formula, system, functional, remark, result
gaseous RuF5, name: ruthenium pentafluoride, B2GP-PLYP-D3(BJ)//ωB97X-D3(BJ), not checked against measurements; a ground state's spin is unsure; spin-contaminated, VDE (anion) 5.67 eV
gas-phase dissociation NHEt⁺ (rearranged) → MeCH=NH + H⁺, parent molecule: ethylaminyl radical, ωB97M-V//ωB97X-D3(BJ), not checked against measurements, ΔE of dissociation at 0 K 9.28 eV
anatase cell of 16 TiO2 units in which magnesium replaces 1 of the titanium atoms and fluorine replaces 2 of the oxygen atoms, "lowest arrangement found, stress-free", DFT-LDA, the same calculation in r2SCAN+rVV10 missed its lab check; these methods wrongly put other TiO2 phases below rutile, total energy referenced to the rutile polymorph -8.9 meV per formula unit
the aqueous equilibrium [Mg(H2O)6]²⁺ + C2H4NO2⁻ ⇌ [Mg(C2H4NO2)(H2O)4]⁺ + 2 H2O, "ligand, in any protonation state: glycinate", PBE0-D3(BJ)/SMD//B3LYP-D4 with 12 explicit outer waters, the same calculation in ωB97M-V/SMD missed its lab check; the method's mean absolute error on like measurements is 2.2 log units, common logarithm of the equilibrium binding constant at 25 °C 6.2